DFT results

r2SCAN+U run on monoclinic La2NiO6Zn in P21/c, no. 14 finished: net magnetic moment = 0.00 μB/atom